First-principles data

Crystal & Case & Theory & Remark & Reaction energy from the separated reactants to the adsorbed products [eV] & Overall reaction energy, separated reactants to separated products [eV] \\
\hline
amorphous HfO2 film surface with an areal OH density of 6.7/nm² & reaction [C7H7N]H* + Hf(NMe2)4 → [C7H7N]Hf(NMe2)3* + HNMe2 (Hf(NMe2)4 = tetrakis(dimethylamido)hafnium) at a full inhibitor layer of p-toluidine (bound by toluidine + OH* → C7H8N* + H2O; 4.2 per nm²), less one molecule per cell,, 1.19 nm² cell & rev-vdW-DF2//r²SCAN+rVV10 & not checked against measurements; one patch of a glass that a learned potential made; other bonds change too & 1.01 & 0.16 \\